DFT results

[PBEsol] InAlNSb (#160): bulk modulus = 71 GPa
[PBEsol] Hf2TiC2N (#164): bulk modulus = 264 GPa
[r2SCAN] hcp magnesium (#194): bulk modulus = 40 GPa [expt.: bulk modulus 35.4 GPa (hcp, polycrystal)]
[PET-OMAD-S (machine-learned potential)] SrAlGeH (#156): bulk modulus = 50 GPa
[PBEsol] InAlN2 (#156): bulk modulus = 162 GPa
[PBEsol] W2CSi (#25): bulk modulus = 263 GPa
[PET-OMAD-S (machine-learned potential)] WSiAs (#129): bulk modulus = 178 GPa
[PET-MAD-S 1.6 (machine-learned potential)] HfMo3N4 (#187): bulk modulus = 268 GPa
[vdW-DF-cx] AuAgLi2 (#225): bulk modulus = 58 GPa
[PBEsol] GaAlSb2 (#115), -1.2% biaxial strain in the (001) plane: bulk modulus = 56 GPa
[PET-OMAD-S (machine-learned potential)] CaAl2Si2-type BaMg2As2: bulk modulus = 47 GPa
[PBEsol] SrMg2As2 (P-3m1): bulk modulus = 51 GPa